Calculated properties

Formula  Symmetry  Functional  Intraband plasma frequency [eV]  Root mean square (RMS) electron velocity on the Fermi surface [×10⁵ m/s]  ρ·λ [×10⁻¹⁶ Ω m²]  ωp,min [eV]  Maximum plasma energy ħω_p [eV]  ρλ product along the best axis [×10⁻¹⁶ Ω m²]
Mn5Cr3Ti4  Amm2  r2SCAN  1.50  1.38  32.5  1.19  1.77  24.8
Ga3Cu2  C2/c  r2SCAN  6.44  9.03  11.3  6.20  6.88  9.96
Sr2ZnIn4Ga3  P-4m2  r2SCAN  4.47  8.74  23.2  2.36  5.21  17.7
AuCuTe2  I-42d  r2SCAN+rVV10  4.64  5.69  14.5  4.52  4.86  13.9
Ag2SbTeSe4  C2/c  r2SCAN  2.73  4.37  31.2  2.40  3.05  26.2
BaAuIn6  P4/mmm  r2SCAN  4.80  8.89  20.0  3.45  5.34  16.6
MgAu2Al2  Pmmn  r2SCAN  6.57  10.8  12.9  4.88  7.40  10.3
Ru3Ta  P-6m2  r2SCAN  6.17  4.78  7.04  4.23  6.94  5.84
CuAg8  C2/m  r2SCAN  8.50  13.3  9.36  8.38  8.63  9.21
Pt3ScSi2  C2/m  r2SCAN  2.73  3.35  24.0  1.90  3.22  17.9
AlFe5Ta2B2  P4/mbm  r2SCAN  1.79  1.98  33.2  1.32  2.46  18.0
InTh2  I4/mcm  r2SCAN  3.45  4.24  18.7  3.09  4.09  13.9